Calculated properties

With r²SCAN, we obtain for AlBN₂ (space group No. 160) (remark: doubtful: it includes the strain energy of another functional's geometry) a formation energy of -1.17 eV/atom.
With r²SCAN, we obtain for GeSi₂C₂Sn (space group No. 8) a density of states within about 0.2 eV of the Fermi level of 0.086 states/eV per atom.
With PET-OMat-S (machine-learned potential), we obtain for PbGeCSi (space group R3m) an elastic constant C44 of 23.02 GPa, a Poisson's ratio (Hill average) of 0.278, a longitudinal speed of sound in a polycrystal of 4.297 km/s, a transverse speed of sound in a polycrystal of 2.382 km/s and an elastic Debye temperature of 288.9 K.
Calculations on ordered Zn₀.₂₅Hg₀.₇₅Te (space group No. 215) with PBEsol (remark: doubtful: the k-mesh, or the interpolation on it, may be too coarse) yield a shear modulus (Hill average) of 12.54 GPa, a Young's modulus (Hill average) of 34.39 GPa, a Poisson's ratio (Hill average) of 0.371, a longitudinal speed of sound in a polycrystal of 2.869 km/s, a transverse speed of sound in a polycrystal of 1.300 km/s and an elastic Debye temperature of 136.2 K.